Relaxed structures from a DFT study of Sn on Zn's site near the interface of amorphous Al2O3 on amorphous InGaZn4O7

They can include metastable forms and reference structures, such as a clean host or a free molecule. Learned potentials proposed many of the starting structures, and made any amorphous part.

A periodic cell (Al104Ga22In22O310SnZn87, charge +2), relaxed in HSE06:
546
Lattice="11 11 0 -11 11 0 0 0 25.5228" pbc="T T T"
Zn 0.531 1.312 0.038
O 2.268 11.199 0.009
O -8.762 11.368 0.006
Al 3.56 12.373 0.027
Zn 3.456 15.412 0.033
O -2.606 18.733 0.024
O -2.382 7.784 0.139
O 5.385 14.849 0.149
O -5.246 15.071 0.13
Al -0.308 4.588 0.289
Zn -6.014 8.529 0.292
Zn -0.403 7.878 0.42
Zn 5.118 8.645 0.385
O -3.816 9.861 0.542
Ga 6.593 11.507 0.506
Ga -4.236 11.624 0.545
In -3.769 16.653 0.545
In -3.396 5.843 0.639
O 6.948 9.729 0.562
Zn 1.997 18.104 0.595
Zn 3.829 3.985 0.653
O 3.241 8.696 0.725
Sn -1.522 13.94 0.766
O -7.872 8.859 0.859
O 3.017 5.565 1.403
O -5.022 7.239 1.356
O 5.992 7.156 1.436
Zn 8.593 13.301 1.378
O 2.939 16.669 1.431
Al -0.736 16.916 1.353
O -7.085 13.092 1.624
O -0.585 1.576 1.715
O 3.972 12.831 1.696
O -0.54 12.582 1.922
O -3.275 3.965 2.022
In 7.809 8.341 1.996
In -3.223 8.467 2.032
O -2.982 14.684 1.988
O -0.182 4.521 2.079
O 0.748 7.65 2.113
O 6.848 12.354 2.115
O -0.281 15.321 2.06
O -4.306 12.265 2.224
In 5.68 14.204 2.242
O -2.297 17.283 2.197
Zn 4.43 6.49 2.417
Zn 4.493 17.481 2.351
O 0.401 17.918 2.363
Zn 1.335 5.779 2.452
O -2.465 6.554 2.505
Zn 2.33 8.82 2.488
Zn -0.297 10.877 2.732
Zn 10.763 10.929 2.659
Zn 1.547 16.386 2.739
Zn -7.888 9.397 2.769
In -4.937 14.113 2.824
O -1.407 20.36 2.755
O -1.478 9.369 2.963
O 1.695 10.626 3.048
O -9.301 10.774 3.009
Ga 3.08 11.899 3.017
Ga -7.95 12.177 2.997
Zn 0.264 2.823 3.068
Zn 0.383 13.577 3.318
O -6.114 15.808 3.29
O 4.835 15.858 3.335
O -6.728 10.862 3.515
In -2.092 4.821 3.595
Zn -0.502 7.731 3.617
O 3.773 7.91 3.596
O 7.048 9.34 3.601
O 2.065 2.546 3.736
O -7.116 7.835 3.672
O -4.036 9.358 3.68
Zn -4.761 11.186 3.706
In -2.039 15.564 3.694
O 4.451 10.982 3.846
O 2.244 13.371 3.843
Zn -0.372 18.945 3.758
Zn 6.304 11.745 3.893
Zn 5.232 9.047 4.238
O 1.931 5.515 4.385
Ga 8.682 10.029 4.421
O 5.534 13.561 4.381
O -6.085 13.294 4.54
Zn -5.581 8.647 4.613
Ga -2.323 9.995 4.613
O -3.835 15.024 4.574
O 2.004 16.371 4.588
O -0.82 3.396 4.663
In 3.353 3.884 4.693
O 10.299 11.179 4.663
O -0.718 11.156 4.792
O -0.676 14.283 4.795
In 3.485 14.745 4.763
Zn -5.111 16.564 4.847
Zn -5.229 5.646 4.869
O 0.914 8.381 4.94
O -1.078 6.3 4.982
Zn -9.889 10.42 5.039
O 1.047 19.406 5.004
Zn 2.606 7.325 5.089
Zn 1.058 10.329 5.103
Zn 2.669 18.265 5.118
O -1.349 16.951 5.159
O -3.406 4.969 5.284
O -3.425 11.359 5.272
O 7.69 11.366 5.258
O -1.687 19.587 5.415
Zn -6.665 11.583 5.539
In 0.378 4.846 5.683
O 6.639 7.026 5.735
O -4.636 7.268 5.715
O -2.067 8.613 5.797
Zn 4.264 11.297 5.788
In 0.385 15.802 5.849
Zn -1.514 1.563 5.865
Ga -2.829 6.812 5.933
Zn -1.55 12.55 5.942
Ga -2.604 18.083 6.017
O 5.26 9.61 6.082
O -5.991 9.769 6.131
O -8.5 11.301 6.071
O -6.34 15.649 6.089
O 2.407 11.143 6.235
In -4.68 14.04 6.244
In 6.478 14.179 6.216
O 4.686 15.592 6.15
O 1.841 3.613 6.624
In -0.264 7.955 6.668
O 1.851 14.536 6.711
In -0.063 19.113 6.841
O -7.656 7.714 6.877
O 3.291 7.72 6.853
Zn -4.381 10.735 6.89
Zn 6.702 10.775 6.877
Zn 1.576 1.669 6.966
O 5.386 12.371 6.999
O -5.572 12.348 7.109
Zn 1.555 12.609 7.082
O 8.198 13.343 7.131
O -2.812 13.404 7.147
Zn 5.393 8.064 7.196
Zn -8.034 9.664 7.322
O 0.58 6.144 7.386
Zn -5.616 8.156 7.36
O 0.647 17.196 7.427
O -0.243 1.521 7.542
Zn 2.705 9.523 7.536
O -0.275 12.47 7.616
O 0.96 20.641 7.581
O -2.204 6.899 7.744
O 0.737 9.4 7.655
O -1.909 18.321 7.754
Zn 4.689 5.116 7.958
Zn 4.726 16.057 8.036
Zn 2.336 6.775 8.233
O -4.774 14.979 8.211
O 6.294 14.973 8.218
Zn 2.455 17.787 8.283
O -4.27 9.517 8.397
O 6.804 9.632 8.418
Zn -1.278 2.859 8.527
Ga 1.978 3.83 8.5
Zn -1.285 13.878 8.537
O -5.382 6.693 8.611
O 5.631 6.731 8.563
Zn -6.753 12.179 8.627
Zn 4.265 12.168 8.587
Ga 1.998 14.813 8.563
Zn 0.031 10.849 8.689
Zn -10.857 10.96 8.7
Zn -3.976 13.312 8.811
Zn 7.038 13.307 8.825
Zn -3.685 5.602 8.89
Zn -0.733 5.718 8.949
O -7.092 10.285 8.935
O 3.856 10.282 8.916
O -8.427 13.121 8.881
O 2.588 13.099 8.927
Zn -3.801 16.534 9.026
Zn -0.719 16.788 8.978
O 3.122 5.114 9.102
In -2.642 8.499 9.171
O 3.145 16.094 9.157
O -2.189 4.455 9.334
In 8.349 8.619 9.327
O -2.189 15.529 9.288
O 0.412 4.011 9.404
O 0.403 15.029 9.411
O -1.517 10.148 9.703
O 9.617 10.201 9.706
O 2.404 7.727 9.863
O 2.388 18.734 9.896
O -5.278 12.392 9.963
O 5.711 12.372 9.955
Zn -5.288 10.224 10.105
Zn 5.715 10.24 10.064
O 8.599 13.044 10.087
O -2.4 13.069 10.085
O -0.53 7.13 10.258
O -9.775 11.023 10.326
O 1.181 10.97 10.286
O -0.514 18.141 10.331
O -3.435 7.082 10.441
Zn 5.522 7.311 10.406
O -3.448 18.067 10.431
Zn -5.446 7.261 10.455
In -8.124 9.624 10.685
In 2.858 9.615 10.705
Ga -2.425 11.394 10.847
Ga 8.627 11.385 10.838
In -8.796 12.73 11.019
In 2.157 12.687 11.015
Ga -2.56 3.681 11.114
Ga 1.109 7.268 11.053
Ga -2.544 14.68 11.116
Ga 1.126 18.281 11.113
Zn 3.48 5.126 11.218
O 7.305 10.227 11.239
O -6.221 8.835 11.265
O 4.785 8.873 11.252
O -4.365 14.93 11.313
O 6.618 14.898 11.344
Zn 3.484 16.101 11.273
Zn 0.421 4.401 11.375
Zn -0.212 9.979 11.426
O -3.801 10.369 11.357
Ga -5.557 13.485 11.399
Ga 5.42 13.473 11.398
Zn 0.434 15.411 11.383
O -7.254 14.206 11.501
O 3.722 14.176 11.519
Zn -0.152 21.033 11.457
Zn -1.986 6.955 11.746
O -1.384 4.937 11.843
O -7.453 11.326 11.808
O 3.497 11.312 11.827
O -1.379 15.927 11.836
Zn -1.99 17.953 11.764
O 4.957 6.157 11.939
O 1.719 5.773 12.04
O -6.048 6.135 11.989
O 1.211 8.81 12.041
O 1.724 16.771 12.077
O 1.239 19.841 12.071
O 0.744 2.671 12.168
O -1.199 11.444 12.188
O 9.784 11.436 12.238
O 0.742 13.673 12.167
O -1.573 8.661 12.649
O -1.566 19.659 12.661
Zn -4.515 5.29 12.791
Zn -4.517 16.315 12.77
O -2.542 2.646 12.884
O -2.536 13.643 12.881
Zn -6.274 7.851 13.007
Zn 4.745 7.858 12.988
Zn -3.247 9.574 13.034
Zn 7.78 9.596 13.022
O -5.341 12.646 13.133
O 5.657 12.612 13.118
Ga -0.799 12.996 13.141
Ga -0.803 2.012 13.16
Al -6.849 11.531 13.421
Al 4.135 11.541 13.423
O -2.996 6.234 13.621
O -2.981 17.245 13.604
Zn 0.041 8.578 13.7
Zn 0.041 19.588 13.709
Zn -1.33 5.284 13.8
Zn -1.32 16.284 13.798
O 3.014 7.542 13.872
O 3.009 18.538 13.91
Al 2.017 6.076 14.022
O -4.654 8.325 14.118
O 6.365 8.337 14.093
Ga -3.872 13.439 14.119
Ga 7.116 13.425 14.115
Zn -6.678 14.267 14.06
Zn 4.308 14.273 14.087
Al 2.007 17.078 14.054
Zn 1.587 2.683 14.155
O 2.727 4.43 14.221
O 0.229 6.661 14.228
Zn 1.581 13.692 14.169
O 0.221 17.671 14.233
O 4.24 9.987 14.332
O -7.787 12.666 14.268
O 3.211 12.672 14.29
O -4.801 15.084 14.323
O 6.175 15.064 14.346
O 2.726 15.44 14.252
O 0.221 1.25 14.43
O -0.496 3.715 14.399
O -6.769 9.986 14.355
O 0.217 12.25 14.422
O -0.481 14.723 14.401
O -3.785 10.634 14.615
O 7.224 10.657 14.588
O 1.25 9.639 14.848
Al 2.865 8.927 14.938
O 1.244 20.626 14.874
Al -3.441 7.303 14.982
Al -8.139 8.921 14.977
Al -3.412 18.324 14.966
Al 5.808 9.771 15.233
Al -5.204 9.758 15.263
Al -10.628 11.007 15.572
Al 0.368 11.008 15.568
O -1.977 7.825 15.841
O -3.199 12.897 15.767
O 7.788 12.901 15.768
O -1.935 18.827 15.838
O 4.348 5.692 15.978
O 1.834 6.015 15.979
O -1.289 10.426 15.955
O 9.711 10.432 15.954
Al -2.874 11.189 15.98
Al 8.128 11.198 15.972
Al -5.103 15.785 16.043
O 4.337 16.705 16.04
O 1.802 17.016 16
Al -0.256 3.765 16.114
Al 2.967 4.434 16.126
Al 0.193 6.697 16.052
O -6.396 14.25 16.14
Al -0.251 14.79 16.116
Al 5.88 15.775 16.072
Al 0.167 17.724 16.059
O 1.484 3.264 16.247
O -4.194 6.37 16.247
O 4.579 14.264 16.173
Al 2.951 15.459 16.161
O -4.177 17.384 16.219
O 1.482 14.275 16.267
O 5.329 11.178 16.538
O -0.904 5.415 16.585
O -7.827 8.398 16.623
O 3.185 8.406 16.578
O -5.664 11.168 16.554
O -0.912 16.428 16.587
O -4.66 8.894 16.72
O 6.395 8.919 16.678
O -3.621 4.153 16.99
O 0.318 8.188 17.042
Al -1.281 8.962 16.952
O -3.614 15.165 16.979
Al -1.268 19.978 16.962
O -10.105 11.543 17.081
O 0.878 11.564 17.075
Al -6.151 12.793 17.097
Al 4.828 12.794 17.106
O 0.321 19.189 17.095
O -1.164 2.868 17.254
O -1.165 13.898 17.256
Al 3.496 6.498 17.358
Al 3.503 17.508 17.433
Al 1.609 2.01 17.519
Al -2.47 5.369 17.538
Al 1.596 13.021 17.533
Al -3.045 13.544 17.524
Al 7.937 13.534 17.539
Al -2.469 16.381 17.535
O -3.273 11.027 17.724
O 7.729 11.048 17.719
Al -4.601 7.454 17.817
Al 6.411 7.47 17.772
Al 1.905 8.634 17.804
O 3.072 4.725 17.903
Al 6.081 10.26 17.947
O -7.716 12.552 17.909
O 3.267 12.554 17.929
O 3.045 15.747 17.948
Al 1.909 19.638 17.861
Al -4.925 10.241 17.973
O -4.836 13.351 18.21
O 6.131 13.351 18.229
O 5.008 6.569 18.395
O -5.998 6.57 18.48
O -3.239 6.594 18.575
O 2.395 7.171 18.581
O -1.553 9.428 18.648
O -3.236 17.612 18.56
O 2.419 18.197 18.672
O -1.527 20.465 18.655
O -8.767 10.044 18.833
O 2.211 10.028 18.79
O 1.085 2.945 18.913
O 1.068 13.97 18.925
O 5.96 8.837 19.042
Al -0.817 3.078 19.1
O -1.852 4.579 19.099
O -5.023 8.833 19.108
O -2.216 12.911 19.096
O 8.763 12.918 19.106
Al -0.822 14.102 19.102
O -1.839 15.607 19.107
Al -2.073 11.144 19.219
Al 8.927 11.163 19.232
Al 3.31 11.334 19.202
Al -7.671 11.367 19.213
O -5.921 11.141 19.297
O 5.065 11.132 19.286
Al 2.488 4.183 19.443
Al 2.452 15.198 19.477
Al -5.266 14.125 19.715
Al 5.674 14.119 19.733
O 1.118 5.27 20.049
Al 5.157 5.95 20.036
O 0.693 8.395 20.045
Al -1.032 8.491 20.031
Al -0.985 19.543 20.035
O -4.599 4.702 20.08
Al -2.853 5.62 20.145
Al -5.852 5.95 20.129
O -7.066 14.13 20.075
O 3.872 14.146 20.132
O -4.56 15.724 20.066
O 1.122 16.309 20.131
Al -2.827 16.66 20.148
O 0.735 19.436 20.136
O -0.328 11.242 20.234
O 10.683 11.283 20.247
Al 1.985 6.946 20.275
Al 1.18 10.114 20.356
Al -9.8 10.186 20.379
Al 2.042 17.973 20.386
O -1.7 6.992 20.471
Al 4.992 8.683 20.514
O -3.26 10.832 20.55
O 7.722 10.824 20.539
O -1.717 18.071 20.456
O 3.538 5.604 20.603
Al -5.96 8.669 20.608
O 2.439 11.419 20.739
O 3.533 16.606 20.717
Al -4.917 11.366 20.798
Al 6.063 11.362 20.81
O -8.525 11.478 20.756
O -0.476 3.023 20.939
O 3.265 8.368 20.903
O -7.686 8.35 21.041
O -0.472 14.048 20.952
O 5.788 7.192 21.138
O -5.118 13.076 21.136
O -5.177 7.175 21.241
O 5.817 13.068 21.152
Al 0.562 4.349 21.415
Al 0.548 15.374 21.471
O -1.497 9.199 21.61
O 5.255 10.018 21.63
Al -0.276 12.424 21.608
O -1.444 20.273 21.612
Al -0.253 1.437 21.673
O -5.68 10.036 21.679
Al -6.781 13.65 21.813
Al 4.165 13.65 21.866
O 2.186 3.753 22.038
O -2.708 5.566 22.023
O 1.767 6.681 22.071
O -2.553 16.59 22.053
Al -2.031 7.299 22.179
Al -2.603 10.511 22.209
Al 8.344 10.485 22.205
O 2.11 14.737 22.158
O 1.805 17.667 22.211
Al -2.007 18.35 22.173
O 1.013 9.942 22.257
O -9.985 10.098 22.266
Al 3.26 5.369 22.453
Al -8.62 11.344 22.546
Al 2.357 11.258 22.513
O -1.773 12.146 22.478
O 9.228 12.114 22.529
Al 3.211 16.334 22.584
Al 2.873 8.114 22.655
O -6.304 15.12 22.731
Al -8.032 8.079 22.811
O -7.034 12.179 22.79
O 3.892 12.17 22.803
O -0.279 4.847 22.906
O 7.564 8.075 22.853
O 1.019 12.47 22.919
O 4.626 15.075 22.88
O 1.083 1.606 22.96
Al 5.906 7.295 22.985
O -3.39 7.969 23.031
O 6.821 11.31 22.995
O 4.136 6.89 23.128
Al -5.038 7.221 23.119
O -4.122 11.349 23.072
O -0.204 15.79 23.056
O -6.814 6.82 23.248
Al -0.375 20.441 23.173
Al -2.095 4.587 23.313
O -0.618 7.501 23.256
Al -0.377 9.287 23.258
O -0.578 18.587 23.255
O 3.259 9.829 23.438
Al -5.884 10.62 23.412
Al 5.033 10.6 23.364
O -3.419 14.425 23.387
O 7.505 14.374 23.397
Al -2.019 15.632 23.409
O -7.728 9.876 23.517
Al -3.062 12.705 23.532
Al 7.875 12.656 23.542
Al 0.738 6.35 23.582
Al 0.793 17.396 23.738
Al 1.751 3.331 23.806
O -1.983 9.978 23.848
O 8.948 9.93 23.877
Al 1.396 14.284 23.864
Al -4.982 15.28 23.876
O 2.228 5.16 23.996
Al 5.989 15.207 24.022
O -4.484 16.949 24.022
O -5.248 8.904 24.124
O 5.713 8.89 24.064
O -4.473 5.862 24.236
O 1.874 7.88 24.174
O 2.117 16.11 24.189
O 1.927 18.912 24.306
Al 7.574 8.947 24.462
Al -3.252 8.954 24.555
O -7.839 13.839 24.749
O -0.079 13.652 24.901
O 2.722 13.742 24.906
O 0.309 20.773 24.911
Al 2.203 9.493 24.987
Al -8.865 9.636 25.005
O 0.336 9.69 24.956
O 5.026 11.474 25.047
Zn 0.469 11.775 25.008
O 0.469 3.193 25.076
O -1.929 4.716 25.091
O -5.859 11.494 25.107
O -1.967 15.758 25.24
O 7.975 12.458 25.261
O -2.832 12.632 25.299
O 0.358 6.145 25.379
Zn 2.598 6.579 25.395
Zn -0.775 19.244 25.36
Al -7.327 12.382 25.518
O 0.138 17.474 25.464
